Computed values

formula & symmetry & case & functional & remark & formation energy [eV per atom] \\
\hline
In$_4$PSb$_3$ & Amm2 & - & PW91 & doubtful: it includes the strain energy of another functional's geometry & -0.13 \\
LiCu$_2$ & I4/mmm & - & PET-OMat-S (machine-learned potential) & - & -0.01 \\
Sc$_2$AlN$_3$ & C2/m & ordered, space group C2/m, 44% unlike pairs & PET-OMAD-S+D3(BJ) (machine-learned potential) & - & -1.91 \\
Ba$_2$TiSnO$_6$ & P4/mmm & - & DFT (PBE) & doubtful: it includes the strain energy of another functional's geometry & -2.56 \\
Sr$_2$ZrRuO$_6$ & Pmna & - & optB86b-vdW & doubtful: it includes the strain energy of another functional's geometry & -2.78 \\
Na$_5$PH$_2$ & P4/mmm & - & PBE+D3 & - & -0.14 \\
Hf$_3$Ge$_3$N$_8$ & Imm2 & - & MACE-MPA-0+D3(BJ) (machine-learned potential) & - & -0.83 \\
PbSiCSn & P3m1 & - & rev-vdW-DF2 & - & 0.52 \\
CsCl-type RhIn & - & - & SevenNet-l3i5 (machine-learned potential) & - & -0.45 \\
W$_2$ZnAl & P4/mmm & - & SevenNet-l3i5 (machine-learned potential) & - & 0.16 \\
GaIn$_4$As$_5$ & Cm & - & r2SCAN meta-GGA & - & -0.39 \\
Ag$_2$CuHgAs$_2$S$_6$ & P1 & - & PET-OMat-S (machine-learned potential) & - & -0.11 \\
InBAsSb & R3m & - & DFT-LDA & - & 0.15 \\
SiC7 & P-43m & - & PET-OMAD-S+D3(BJ) (machine-learned potential) & - & 0.40 \\
Pb$_2$TiZrO$_6$ & P4/mmm & - & r2SCAN meta-GGA & - & -2.58 \\
Au$_3$Bi$_2$ & P$\bar{3}$m1 & - & r2SCAN meta-GGA & doubtful: it includes the strain energy of another functional's geometry & 0.08 \\
SrCaHfTiO$_6$ & F$\bar{4}$3m & - & SevenNet-l3i5 (machine-learned potential) & - & -3.20 \\
WMoSe$_4$ & P$\bar{6}$m2 & - & DFT (PBE) & doubtful: it includes the strain energy of another functional's geometry & -0.57 \\
Ta$_3$NbS$_{10}$ & Pmm2 & - & DFT (PBEsol) & - & -0.66 \\
Al3NSb2 & P3m1 & - & TPSS & doubtful: it includes the strain energy of another functional's geometry & 0.02 \\
AlB5As6 & P-6m2 & - & PET-OMAD-S (machine-learned potential) & doubtful: it includes the strain energy of another functional's geometry & 0.66 \\
GdScF6 & P-3m1 & - & DFT (PBE) & - & -3.91 \\
T2-Ta$_5$B$_2$Si & - & - & MS2 & doubtful: it includes the strain energy of another functional's geometry & -0.63 \\
Nb$_3$CB$_2$ & Amm2 & - & optB88-vdW & - & -0.34 \\